compound	symmetry	system	method	remark	result
Ti₂In₅	P4/mbm, No. 127	substitutional Sn on the Ti site (SnTi), 1 out of 8	HSEsol	-	average DOS within approximately ±0.4 eV of the Fermi level 0.455 states/eV per atom
AlB2-type CrB₂	P6/mmm, No. 191	-	r²SCAN+rVV10	-	magnetization M 0.6 μB per atom
Ni₃Si	Pm3̄m, No. 221	substitutional Au on the Si site (AuSi), Au doping level: 11.1%	DFT (PBEsol)	-	a 3.484 angstrom; average distance from the dopant site to its 12 nearest neighbors 2.546 angstrom; relative change in mean atomic volume 1.996 %
FeBi₂F₈ (110)	C2/m, No. 12	film thickness 11.5 Å	WC	-	largest local magnetic moment (spin contribution) 3.519 μB
Al₂Ge₂O₇	P2₁/m, No. 11	substitutional Sb on the Ge site (SbGe) (site 1 of 2), 1 out of 8	r2SCAN meta-GGA	-	total spin magnetic moment of the cell 1 μB; largest local magnetic moment (spin contribution) 0.203 μB
BaIr₂Sn₂	I4/mmm, No. 139	neutral Ba vacancy (VBa), pure-element reservoirs, 25-atom supercell	DFT (PBEsol)	-	energy of formation 3.2 eV
IrNi₅Zn₆ (010)	Cmmm, No. 65	film thickness 12.2 Å	DFT (PBEsol)	-	E_vac − EF 4.8 eV
TiMo₂Al	F4̄3m, No. 216	substitutional Ga on the Al site (GaAl), 1 out of 16	DFT (PBEsol)	-	average DOS within approximately ±0.4 eV of the Fermi level 0.896 states/eV per atom
Ag3NO3Se	R3c	Ge substituting for N, 1 in 4	r²SCAN+D3(BJ)-ATM	-	calculated widest gap in the density of states around EF 0.508 eV; calculated energy separation between the highest filled and lowest empty states 0.000 eV
Ti2FePt2CuAl2	P-4m2	neutral Cu-on-Fe antisite, 32-atom cell, from the pure elements	DFT (PBEsol)	-	energy of formation 0.1 eV
hexagonal PuGa₃	-	substitutional Pb on the Ga site (PbGa), 1 out of 18	DFT-LDA	not the ground state; doubtful: it includes the strain energy of another functional's geometry	substitutional energy 0.9 eV
TaCoGe	Pnma	-	PET-OMat-S (machine-learned potential)	-	formation enthalpy -0.4 eV per atom